DFT results

| crystal | symmetry | experiment | method | formation energy from the elements [eV atom⁻¹] |
|---|---|---|---|---|
| SrCu3O3 | #1 | - | r2SCAN meta-GGA | -1.2 |
| orthorhombic InS | #58 | formation enthalpy -138.1 kJ/mol (298.15 K) | r2SCAN+rVV10 | -0.7 |